DFT results

Q: What does SevenNet-0 (machine-learned potential) give for Ce6IrO12 [R-3]?
A: The elastic tensor component C44 is 58.44 GPa, the Poisson's ratio (Voigt–Reuss–Hill average) is 0.332, the aggregate compressional wave velocity VP is 5.365 km s⁻¹, the speed of sound (shear waves, polycrystal) is 2.693 km s⁻¹ and the ΘD (elastic) is 366.5 K.

Q: What does PBEsol give for Zn3BeS4 [P-43m, no. 215]?
A: The elastic tensor component C44 is 54.19 GPa, the Poisson's ratio (Voigt–Reuss–Hill average) is 0.291, the aggregate compressional wave velocity VP is 5.937 km s⁻¹, the speed of sound (shear waves, polycrystal) is 3.221 km s⁻¹ and the ΘD (elastic) is 409.4 K.

Q: What does PET-OMAD-S (machine-learned potential) give for SnCaN2 [I-42d, no. 122] (remark: doubtful: the cell is unstable against strain in DFT)?
A: The elastic tensor component C44 is 62.25 GPa, the Poisson's ratio (Voigt–Reuss–Hill average) is 0.285, the aggregate compressional wave velocity VP is 5.614 km s⁻¹, the speed of sound (shear waves, polycrystal) is 3.077 km s⁻¹ and the ΘD (elastic) is 410.1 K.

Task: estimate the PBEsol result for HfAg3LiSe4 [P-43m, no. 215].
Answer: elastic tensor component C44 11.21 GPa, Poisson's ratio (Voigt–Reuss–Hill average) 0.320, aggregate compressional wave velocity VP 2.976 km s⁻¹, speed of sound (shear waves, polycrystal) 1.531 km s⁻¹ and ΘD (elastic) 174.2 K

Q: What does EAM (force field) give for Pd5Mo [P-62m, no. 189]?
A: The elastic tensor component C44 is 27.60 GPa, the Poisson's ratio (Voigt–Reuss–Hill average) is 0.393, the aggregate compressional wave velocity VP is 4.350 km s⁻¹, the speed of sound (shear waves, polycrystal) is 1.827 km s⁻¹ and the ΘD (elastic) is 247.5 K.

Q: What does PET-MAD-S 1.6 (machine-learned potential) give for ScY4 [I4/m, no. 87]?
A: The elastic tensor component C44 is 24.75 GPa, the Poisson's ratio (Voigt–Reuss–Hill average) is 0.316, the aggregate compressional wave velocity VP is 3.698 km s⁻¹, the speed of sound (shear waves, polycrystal) is 1.919 km s⁻¹ and the ΘD (elastic) is 202.4 K.

Task: estimate the PET-MAD-S 1.6+D3(BJ) (machine-learned potential) result for Bi2ZnCdRb2 [P-6m2, no. 187].
Answer: elastic tensor component C44 13.08 GPa, Poisson's ratio (Voigt–Reuss–Hill average) 0.224, aggregate compressional wave velocity VP 2.783 km s⁻¹, speed of sound (shear waves, polycrystal) 1.660 km s⁻¹ and ΘD (elastic) 165.2 K

Q: What does PET-OMAD-S (machine-learned potential) give for Cd4SSe3 [P-4m2, no. 115]?
A: The elastic tensor component C44 is 21.75 GPa, the Poisson's ratio (Voigt–Reuss–Hill average) is 0.371, the aggregate compressional wave velocity VP is 3.658 km s⁻¹, the speed of sound (shear waves, polycrystal) is 1.654 km s⁻¹ and the ΘD (elastic) is 184.6 K.

Task: estimate the SevenNet-l3i5 (machine-learned potential) result for NbMnPt2 [I4/mmm] (remark: not the ground state).
Answer: elastic tensor component C44 88.18 GPa, Poisson's ratio (Voigt–Reuss–Hill average) 0.368, aggregate compressional wave velocity VP 4.348 km s⁻¹, speed of sound (shear waves, polycrystal) 1.986 km s⁻¹ and ΘD (elastic) 267.5 K

Q: What does PET-MAD-S 1.6 (machine-learned potential) give for RbClF6 [R-3m]?
A: The elastic tensor component C44 is 2.20 GPa, the Poisson's ratio (Voigt–Reuss–Hill average) is 0.342, the aggregate compressional wave velocity VP is 3.050 km s⁻¹, the speed of sound (shear waves, polycrystal) is 1.495 km s⁻¹ and the ΘD (elastic) is 200.4 K.

Task: estimate the PBEsol result for GaInNa2Te4 [I-42m, no. 121].
Answer: elastic tensor component C44 -0.44 GPa

Task: estimate the PET-OMAD-S (machine-learned potential) result for Ca2PI [R3m, no. 160].
Answer: elastic tensor component C44 5.72 GPa, Poisson's ratio (Voigt–Reuss–Hill average) 0.322, aggregate compressional wave velocity VP 3.863 km s⁻¹, speed of sound (shear waves, polycrystal) 1.980 km s⁻¹ and ΘD (elastic) 215.0 K

Q: What does PET-OMAD-S (machine-learned potential) give for Al2Ga2In3P7 [I-4m2, no. 119]?
A: The elastic tensor component C44 is 46.53 GPa, the Poisson's ratio (Voigt–Reuss–Hill average) is 0.289, the Vickers hardness HV from an empirical formula is 5.452 GPa, the aggregate compressional wave velocity VP is 5.512 km s⁻¹, the speed of sound (shear waves, polycrystal) is 3.004 km s⁻¹ and the ΘD (elastic) is 354.0 K.

Task: estimate the PET-OMat-S (machine-learned potential) result for Mn3Si4 [I4/mmm, no. 139].
Answer: elastic tensor component C44 65.80 GPa, Poisson's ratio (Voigt–Reuss–Hill average) 0.315, aggregate compressional wave velocity VP 7.692 km s⁻¹, speed of sound (shear waves, polycrystal) 3.998 km s⁻¹ and ΘD (elastic) 595.4 K

Task: estimate the PET-OMat-S (machine-learned potential) result for AlIn2N2As [P3m1, no. 156].
Answer: elastic tensor component C44 20.40 GPa, Poisson's ratio (Voigt–Reuss–Hill average) 0.365, Vickers hardness HV from an empirical formula 3.907 GPa, aggregate compressional wave velocity VP 4.695 km s⁻¹, speed of sound (shear waves, polycrystal) 2.163 km s⁻¹ and ΘD (elastic) 276.9 K

Q: What does PET-MAD-S 1.6+D3(BJ) (machine-learned potential) give for Sn2Ti3HfC6 [P3m1, no. 156]?
A: The elastic tensor component C44 is 53.46 GPa, the Poisson's ratio (Voigt–Reuss–Hill average) is 0.325, the aggregate compressional wave velocity VP is 6.303 km s⁻¹, the speed of sound (shear waves, polycrystal) is 3.207 km s⁻¹ and the ΘD (elastic) is 440.3 K.